Simulation summary

Crystal  Case  Theory  Remark  Isotropic ¹⁹⁷Au hyperfine coupling a [MHz]  Axial ¹⁹⁷Au hyperfine coupling b (A∥ = a + 2b) [MHz]
c-silicon  gold–aluminum defect pair (Au_Si–Al_Si), charge +1, spin 1/2, about Cs symmetry, nucleus: Au with 3 Si at 2.42 to 2.45 Å and 1 Al at 2.56 Å, part of the defect, 2.42 Å from the atom with the most spin  r2SCAN on HSE06 geometries  transition-metal guests' couplings missed their lab check  -41.1  14.2